Relaxed structures from a DFT study of the reaction TaCl5 → TaCl4* + Cl* (dissociative adsorption) on bare Pt(111)

They can include metastable forms and reference structures, such as a clean host or a free molecule. Learned potentials proposed many of the starting structures, and made any amorphous part.

A slab (Cl5Pt64Ta), relaxed in r2SCAN+rVV10 with the first 32 atoms held:
70
Lattice="11.1024 0 0 -5.5512 9.615 0 0 0 25" pbc="T T F"
Pt 0 1.603 6
Pt 2.776 1.603 6
Pt 5.551 1.603 6
Pt 8.327 1.603 6
Pt -1.388 4.006 6
Pt 1.388 4.006 6
Pt 4.163 4.006 6
Pt 6.939 4.006 6
Pt -2.776 6.41 6
Pt 0 6.41 6
Pt 2.776 6.41 6
Pt 5.551 6.41 6
Pt -4.163 8.814 6
Pt -1.388 8.814 6
Pt 1.388 8.814 6
Pt 4.163 8.814 6
Pt 1.388 0.801 8.266
Pt 4.163 0.801 8.266
Pt 6.939 0.801 8.266
Pt 9.715 0.801 8.266
Pt 0 3.205 8.266
Pt 2.776 3.205 8.266
Pt 5.551 3.205 8.266
Pt 8.327 3.205 8.266
Pt -1.388 5.609 8.266
Pt 1.388 5.609 8.266
Pt 4.163 5.609 8.266
Pt 6.939 5.609 8.266
Pt -2.776 8.012 8.266
Pt 0 8.012 8.266
Pt 2.776 8.012 8.266
Pt 5.551 8.012 8.266
Pt 5.54 0.003 10.509
Pt 1.372 2.404 10.491
Pt 4.16 2.392 10.508
Pt 9.688 2.385 10.512
Pt 0.002 4.808 10.475
Pt 2.797 4.789 10.544
Pt 8.297 4.793 10.512
Pt -1.395 7.197 10.491
Pt 1.383 7.238 10.543
Pt 4.145 7.2 10.495
Pt 6.918 7.197 10.495
Pt -2.793 9.605 10.486
Pt 5.529 9.602 10.495
Pt 8.294 0.013 10.568
Pt 6.945 2.407 10.597
Pt 5.546 4.772 10.568
Pt -1.373 4.014 12.743
Pt -0.002 1.571 12.764
Pt 2.709 1.552 12.763
Pt 5.468 1.554 12.821
Pt 1.326 3.985 12.791
Pt -2.803 6.421 12.764
Pt -0.048 6.365 12.791
Pt 2.741 6.388 12.801
Pt 5.507 6.418 12.779
Pt -4.203 8.789 12.788
Pt -1.464 8.78 12.764
Pt 4.149 8.768 12.779
Pt 8.336 1.58 12.932
Pt 4.062 3.97 12.88
Pt 6.926 4.02 12.932
Pt 1.306 8.742 12.88
Ta 6.497 2.148 15.049
Cl 4.286 3.385 15.196
Cl 0.912 9.231 15.196
Cl 8.87 1.686 15.335
Cl 7.283 4.435 15.335
Cl 6.041 1.884 17.312

A slab (Cl5Pt64Ta), relaxed in r2SCAN+rVV10 with the first 32 atoms held:
70
Lattice="11.1024 0 0 -5.5512 9.615 0 0 0 25" pbc="T T F"
Pt 0 1.603 6
Pt 2.776 1.603 6
Pt 5.551 1.603 6
Pt 8.327 1.603 6
Pt -1.388 4.006 6
Pt 1.388 4.006 6
Pt 4.163 4.006 6
Pt 6.939 4.006 6
Pt -2.776 6.41 6
Pt 0 6.41 6
Pt 2.776 6.41 6
Pt 5.551 6.41 6
Pt -4.163 8.814 6
Pt -1.388 8.814 6
Pt 1.388 8.814 6
Pt 4.163 8.814 6
Pt 1.388 0.801 8.266
Pt 4.163 0.801 8.266
Pt 6.939 0.801 8.266
Pt 9.715 0.801 8.266
Pt 0 3.205 8.266
Pt 2.776 3.205 8.266
Pt 5.551 3.205 8.266
Pt 8.327 3.205 8.266
Pt -1.388 5.609 8.266
Pt 1.388 5.609 8.266
Pt 4.163 5.609 8.266
Pt 6.939 5.609 8.266
Pt -2.776 8.012 8.266
Pt 0 8.012 8.266
Pt 2.776 8.012 8.266
Pt 5.551 8.012 8.266
Pt -0.005 0.026 10.514
Pt 2.776 0.013 10.504
Pt 5.557 0.026 10.514
Pt 8.327 0.035 10.499
Pt -0.019 4.808 10.523
Pt 2.776 4.801 10.481
Pt 5.571 4.808 10.523
Pt -4.167 7.222 10.487
Pt -1.384 7.223 10.487
Pt 1.391 7.216 10.481
Pt 4.161 7.216 10.481
Pt -1.388 2.441 10.557
Pt 1.364 2.398 10.555
Pt 4.188 2.398 10.554
Pt 6.94 2.441 10.557
Pt -2.775 4.806 10.558
Pt 2.777 1.622 12.801
Pt 8.327 1.565 12.825
Pt 1.42 4.049 12.782
Pt 4.133 4.049 12.782
Pt 2.777 6.422 12.786
Pt -2.775 6.496 12.76
Pt 0.017 6.461 12.767
Pt 5.536 6.461 12.767
Pt -4.157 8.824 12.78
Pt -1.393 8.824 12.78
Pt 1.405 8.792 12.756
Pt 4.147 8.792 12.755
Pt 0.027 1.588 12.88
Pt 5.525 1.588 12.881
Pt -1.362 4.059 12.927
Pt 6.915 4.06 12.926
Ta 8.328 2.756 15.051
Cl -0.591 1.445 15.186
Cl 6.145 1.446 15.187
Cl -1.182 4.564 15.342
Cl 6.736 4.564 15.342
Cl 8.329 2.198 17.306

A slab (Cl5Pt64Ta), relaxed in r2SCAN+rVV10 with the first 32 atoms held:
70
Lattice="11.1024 0 0 -5.5512 9.615 0 0 0 25" pbc="T T F"
Pt 0 1.603 6
Pt 2.776 1.603 6
Pt 5.551 1.603 6
Pt 8.327 1.603 6
Pt -1.388 4.006 6
Pt 1.388 4.006 6
Pt 4.163 4.006 6
Pt 6.939 4.006 6
Pt -2.776 6.41 6
Pt 0 6.41 6
Pt 2.776 6.41 6
Pt 5.551 6.41 6
Pt -4.163 8.814 6
Pt -1.388 8.814 6
Pt 1.388 8.814 6
Pt 4.163 8.814 6
Pt 1.388 0.801 8.266
Pt 4.163 0.801 8.266
Pt 6.939 0.801 8.266
Pt 9.715 0.801 8.266
Pt 0 3.205 8.266
Pt 2.776 3.205 8.266
Pt 5.551 3.205 8.266
Pt 8.327 3.205 8.266
Pt -1.388 5.609 8.266
Pt 1.388 5.609 8.266
Pt 4.163 5.609 8.266
Pt 6.939 5.609 8.266
Pt -2.776 8.012 8.266
Pt 0 8.012 8.266
Pt 2.776 8.012 8.266
Pt 5.551 8.012 8.266
Pt 1.385 2.397 10.501
Pt 4.164 2.42 10.54
Pt 6.943 2.418 10.523
Pt 9.712 2.4 10.494
Pt -0.005 4.808 10.491
Pt 2.791 4.796 10.516
Pt -1.413 7.193 10.524
Pt 1.382 7.205 10.488
Pt 4.18 7.19 10.506
Pt 6.933 7.193 10.528
Pt -2.772 9.611 10.49
Pt 0.002 9.611 10.483
Pt 2.775 9.601 10.501
Pt 5.543 9.603 10.498
Pt 5.565 4.782 10.595
Pt 8.305 4.809 10.569
Pt 5.546 1.539 12.769
Pt -0.011 1.581 12.787
Pt 2.747 1.567 12.785
Pt 8.343 1.555 12.761
Pt -1.362 3.973 12.768
Pt 1.346 3.988 12.777
Pt 0.015 6.398 12.786
Pt 2.732 6.42 12.757
Pt -4.172 8.838 12.761
Pt -1.374 8.828 12.78
Pt 1.383 8.797 12.794
Pt 4.16 8.782 12.807
Pt 4.082 3.962 12.889
Pt -2.732 6.444 12.867
Pt 5.527 6.431 12.868
Pt 6.914 3.971 12.951
Ta 5.986 5.535 15.21
Cl 7.232 3.426 15.283
Cl 3.994 4.162 15.309
Cl -2.931 6.609 15.275
Cl 4.786 7.547 15.612
Cl 6.11 5.439 17.547

A slab (Cl5Pt64Ta), relaxed in r2SCAN+rVV10 with the first 32 atoms held:
70
Lattice="11.1024 0 0 -5.5512 9.615 0 0 0 25" pbc="T T F"
Pt 0 1.602 6
Pt 2.776 1.602 6
Pt 5.551 1.602 6
Pt 8.327 1.602 6
Pt -1.388 4.006 6
Pt 1.388 4.006 6
Pt 4.163 4.006 6
Pt 6.939 4.006 6
Pt -2.776 6.41 6
Pt 0 6.41 6
Pt 2.776 6.41 6
Pt 5.551 6.41 6
Pt -4.163 8.814 6
Pt -1.388 8.814 6
Pt 1.388 8.814 6
Pt 4.163 8.814 6
Pt 1.388 0.801 8.266
Pt 4.163 0.801 8.266
Pt 6.939 0.801 8.266
Pt 9.715 0.801 8.266
Pt 0 3.205 8.266
Pt 2.776 3.205 8.266
Pt 5.551 3.205 8.266
Pt 8.327 3.205 8.266
Pt -1.388 5.609 8.266
Pt 1.388 5.609 8.266
Pt 4.163 5.609 8.266
Pt 6.939 5.609 8.266
Pt -2.776 8.012 8.266
Pt 0 8.012 8.266
Pt 2.776 8.012 8.266
Pt 5.551 8.012 8.266
Pt 5.549 0.03 10.542
Pt -1.377 2.398 10.485
Pt 1.404 2.396 10.495
Pt 6.944 2.411 10.508
Pt 0.009 4.813 10.49
Pt 2.796 4.793 10.513
Pt 8.323 4.8 10.508
Pt -1.415 7.198 10.542
Pt 1.38 7.216 10.474
Pt 4.187 7.201 10.513
Pt -5.536 9.606 10.495
Pt -2.763 9.608 10.494
Pt 2.776 9.605 10.49
Pt 4.19 2.42 10.568
Pt 5.538 4.815 10.597
Pt 6.938 7.181 10.569
Pt 2.745 6.429 12.743
Pt 0.024 1.59 12.786
Pt 2.775 1.569 12.778
Pt 8.387 1.58 12.761
Pt -1.338 3.968 12.762
Pt 1.375 3.987 12.763
Pt 7.006 3.969 12.822
Pt 0.046 6.401 12.79
Pt -4.134 8.833 12.778
Pt -1.369 8.804 12.801
Pt 1.42 8.781 12.79
Pt 4.175 8.837 12.763
Pt 5.616 1.544 12.879
Pt 4.138 3.998 12.932
Pt -2.691 6.386 12.88
Pt 5.547 6.439 12.932
Ta 5.982 4.56 15.05
Cl 6.013 2.026 15.193
Cl -2.911 5.8 15.194
Cl 3.608 4.097 15.334
Cl 5.195 6.846 15.334
Cl 6.444 4.293 17.311

A slab (Cl5Pt64Ta), relaxed in r2SCAN+rVV10 with the first 32 atoms held:
70
Lattice="11.1024 0 0 -5.5512 9.615 0 0 0 25" pbc="T T F"
Pt 0 1.603 6
Pt 2.776 1.603 6
Pt 5.551 1.603 6
Pt 8.327 1.603 6
Pt -1.388 4.006 6
Pt 1.388 4.006 6
Pt 4.163 4.006 6
Pt 6.939 4.006 6
Pt -2.776 6.41 6
Pt 0 6.41 6
Pt 2.776 6.41 6
Pt 5.551 6.41 6
Pt -4.163 8.814 6
Pt -1.388 8.814 6
Pt 1.388 8.814 6
Pt 4.163 8.814 6
Pt 1.388 0.801 8.266
Pt 4.163 0.801 8.266
Pt 6.939 0.801 8.266
Pt 9.715 0.801 8.266
Pt 0 3.205 8.266
Pt 2.776 3.205 8.266
Pt 5.551 3.205 8.266
Pt 8.327 3.205 8.266
Pt -1.388 5.609 8.266
Pt 1.388 5.609 8.266
Pt 4.163 5.609 8.266
Pt 6.939 5.609 8.266
Pt -2.776 8.012 8.266
Pt 0 8.012 8.266
Pt 2.776 8.012 8.266
Pt 5.551 8.012 8.266
Pt 2.753 0.003 10.515
Pt 1.389 2.411 10.494
Pt 4.152 2.416 10.499
Pt 6.93 2.414 10.495
Pt 9.706 2.409 10.501
Pt -2.784 4.829 10.542
Pt -0.024 4.796 10.537
Pt 2.777 4.822 10.493
Pt 5.566 4.817 10.55
Pt -1.405 7.212 10.524
Pt 1.388 7.215 10.49
Pt 4.168 7.219 10.525
Pt -0.007 9.614 10.484
Pt 5.547 9.595 10.529
Pt 8.342 0.017 10.565
Pt -4.156 7.209 10.571
Pt 0.026 1.62 12.748
Pt 8.291 1.514 12.763
Pt 2.762 1.617 12.81
Pt 5.491 1.604 12.763
Pt 1.426 4.016 12.799
Pt 4.107 4.021 12.812
Pt 6.81 4.049 12.785
Pt -1.287 4.062 12.782
Pt 0.02 6.447 12.779
Pt 2.744 6.402 12.797
Pt 1.32 8.788 12.793
Pt -1.396 8.865 12.783
Pt 5.489 6.428 12.905
Pt -2.799 6.467 12.916
Pt 4.126 8.797 12.876
Pt -4.168 8.879 12.901
Cl 8.327 3.153 14.554
Ta 6.588 7.516 15.037
Cl 4.341 8.681 15.243
Cl -2.391 6.472 15.389
Cl 5.584 5.826 16.25
Cl -3.823 9.233 16.411

A slab (Cl5Pt64Ta), relaxed in r2SCAN+rVV10 with the first 32 atoms held:
70
Lattice="11.1024 0 0 -5.5512 9.615 0 0 0 25" pbc="T T F"
Pt 0 1.603 6
Pt 2.776 1.603 6
Pt 5.551 1.603 6
Pt 8.327 1.603 6
Pt -1.388 4.006 6
Pt 1.388 4.006 6
Pt 4.163 4.006 6
Pt 6.939 4.006 6
Pt -2.776 6.41 6
Pt 0 6.41 6
Pt 2.776 6.41 6
Pt 5.551 6.41 6
Pt -4.163 8.814 6
Pt -1.388 8.814 6
Pt 1.388 8.814 6
Pt 4.163 8.814 6
Pt 1.388 0.801 8.266
Pt 4.163 0.801 8.266
Pt 6.939 0.801 8.266
Pt 9.715 0.801 8.266
Pt 0 3.205 8.266
Pt 2.776 3.205 8.266
Pt 5.551 3.205 8.266
Pt 8.327 3.205 8.266
Pt -1.388 5.609 8.266
Pt 1.388 5.609 8.266
Pt 4.163 5.609 8.266
Pt 6.939 5.609 8.266
Pt -2.776 8.012 8.266
Pt 0 8.012 8.266
Pt 2.776 8.012 8.266
Pt 5.551 8.012 8.266
Pt -1.383 2.431 10.534
Pt 1.377 2.397 10.493
Pt 4.164 2.395 10.508
Pt 6.944 2.391 10.501
Pt -0.021 4.819 10.525
Pt 2.791 4.785 10.536
Pt 5.551 4.798 10.503
Pt -4.145 7.192 10.512
Pt 1.368 7.184 10.512
Pt 4.154 7.199 10.499
Pt -2.759 9.586 10.526
Pt 2.773 9.593 10.484
Pt 5.55 9.601 10.488
Pt 5.54 0 10.56
Pt 8.314 4.801 10.56
Pt -1.382 7.223 10.573
Pt 2.735 1.572 12.746
Pt 0.01 1.534 12.793
Pt 5.559 1.475 12.766
Pt 8.349 1.52 12.756
Pt 1.358 3.976 12.787
Pt 4.062 4.045 12.786
Pt 7.013 4.033 12.761
Pt 2.749 6.415 12.809
Pt 5.544 6.423 12.767
Pt 1.435 8.749 12.795
Pt -4.206 8.789 12.788
Pt 4.166 8.777 12.801
Pt -1.351 3.924 12.88
Pt -2.797 6.4 12.903
Pt 0.023 6.369 12.907
Pt -1.407 8.75 12.966
Cl 5.546 3.182 14.566
Ta -1.408 6.806 15.049
Cl -1.367 4.257 15.235
Cl -1.467 9.17 15.441
Cl 0.519 6.676 16.308
Cl -3.298 6.582 16.351

A slab (Cl5Pt64Ta), relaxed in r2SCAN+rVV10 with the first 32 atoms held:
70
Lattice="11.1024 0 0 -5.5512 9.615 0 0 0 25" pbc="T T F"
Pt 0 1.603 6
Pt 2.776 1.603 6
Pt 5.551 1.603 6
Pt 8.327 1.603 6
Pt -1.388 4.006 6
Pt 1.388 4.006 6
Pt 4.163 4.006 6
Pt 6.939 4.006 6
Pt -2.776 6.41 6
Pt 0 6.41 6
Pt 2.776 6.41 6
Pt 5.551 6.41 6
Pt -4.163 8.814 6
Pt -1.388 8.814 6
Pt 1.388 8.814 6
Pt 4.163 8.814 6
Pt 1.388 0.801 8.266
Pt 4.163 0.801 8.266
Pt 6.939 0.801 8.266
Pt 9.715 0.801 8.266
Pt 0 3.205 8.266
Pt 2.776 3.205 8.266
Pt 5.551 3.205 8.266
Pt 8.327 3.205 8.266
Pt -1.388 5.609 8.266
Pt 1.388 5.609 8.266
Pt 4.163 5.609 8.266
Pt 6.939 5.609 8.266
Pt -2.776 8.012 8.266
Pt 0 8.012 8.266
Pt 2.776 8.012 8.266
Pt 5.551 8.012 8.266
Pt 0.004 0.012 10.508
Pt 5.542 0.018 10.545
Pt 8.324 0.006 10.525
Pt -1.388 2.404 10.534
Pt 4.162 2.397 10.505
Pt 6.947 2.392 10.538
Pt 5.55 4.802 10.494
Pt 8.32 4.784 10.543
Pt -4.157 7.207 10.497
Pt -1.384 7.194 10.494
Pt 1.377 7.201 10.491
Pt 4.152 7.207 10.483
Pt -2.779 9.604 10.494
Pt 1.373 2.421 10.552
Pt 0.007 4.792 10.552
Pt 2.77 4.776 10.553
Pt 2.758 1.539 12.764
Pt 5.523 1.463 12.796
Pt 8.329 1.541 12.839
Pt 4.067 4.053 12.757
Pt 7.019 4.079 12.774
Pt -2.76 6.431 12.806
Pt -0.018 6.428 12.808
Pt 2.752 6.443 12.78
Pt 5.55 6.439 12.757
Pt 1.387 8.746 12.793
Pt -4.178 8.803 12.803
Pt -1.428 8.753 12.804
Pt 4.187 8.778 12.782
Pt -0.004 1.555 12.88
Pt -1.391 4.014 12.906
Pt 1.345 3.993 12.973
Cl 5.502 3.195 14.548
Ta -0.316 3.006 15.044
Cl 8.622 1.653 15.204
Cl 1.676 4.254 15.47
Cl 0.563 1.25 16.255
Cl -1.488 4.497 16.352

A slab (Cl5Pt64Ta), relaxed in r2SCAN+rVV10 with the first 32 atoms held:
70
Lattice="11.1024 0 0 -5.5512 9.615 0 0 0 25" pbc="T T F"
Pt 0 1.602 6
Pt 2.776 1.602 6
Pt 5.551 1.602 6
Pt 8.327 1.602 6
Pt -1.388 4.006 6
Pt 1.388 4.006 6
Pt 4.163 4.006 6
Pt 6.939 4.006 6
Pt -2.776 6.41 6
Pt 0 6.41 6
Pt 2.776 6.41 6
Pt 5.551 6.41 6
Pt -4.163 8.814 6
Pt -1.388 8.814 6
Pt 1.388 8.814 6
Pt 4.163 8.814 6
Pt 1.388 0.801 8.266
Pt 4.163 0.801 8.266
Pt 6.939 0.801 8.266
Pt 9.715 0.801 8.266
Pt 0 3.205 8.266
Pt 2.776 3.205 8.266
Pt 5.551 3.205 8.266
Pt 8.327 3.205 8.266
Pt -1.388 5.609 8.266
Pt 1.388 5.609 8.266
Pt 4.163 5.609 8.266
Pt 6.939 5.609 8.266
Pt -2.776 8.012 8.266
Pt 0 8.012 8.266
Pt 2.776 8.012 8.266
Pt 5.551 8.012 8.266
Pt 5.565 0.019 10.545
Pt -1.388 2.404 10.49
Pt 1.379 2.405 10.483
Pt 4.161 2.402 10.508
Pt 6.935 2.401 10.505
Pt 0 4.827 10.522
Pt 2.8 4.81 10.545
Pt 5.547 4.805 10.505
Pt 8.301 4.792 10.544
Pt -4.162 7.211 10.49
Pt -1.371 7.201 10.522
Pt 1.377 7.205 10.533
Pt 4.142 7.222 10.549
Pt -2.778 9.606 10.483
Pt 2.774 9.59 10.548
Pt 5.52 9.596 10.522
Pt 5.545 1.482 12.788
Pt -0.003 1.597 12.778
Pt 2.735 1.578 12.756
Pt 8.34 1.605 12.758
Pt -1.36 3.975 12.793
Pt 1.353 3.975 12.787
Pt 4.057 4.061 12.787
Pt 7.028 4.057 12.792
Pt -2.787 6.448 12.794
Pt 5.562 6.42 12.758
Pt -4.168 8.813 12.779
Pt -1.433 8.798 12.788
Pt -0.048 6.381 12.882
Pt 2.736 6.402 12.898
Pt 1.361 8.782 12.898
Pt 4.166 8.814 12.95
Cl 5.544 3.201 14.566
Ta 2.428 7.811 15.053
Cl 0.219 6.537 15.242
Cl 4.469 8.99 15.436
Cl 3.236 6.059 16.318
Cl 1.317 9.388 16.318
